Calculated properties

CuAgGeS2Te in P1 / SG4 / volume 22 Å³/atom
AgInSeTe in I212121 / hybrid DFT (HSE06) / volume 31 Å³/atom
Pt2Cs4S2TeSe in Cm, P = 2 GPa / PET-OMAD-S (machine-learned potential) / volume 29 Å³/atom
GaAlBaO4 in Cc / DFT (PBEsol) / volume 15 Å³/atom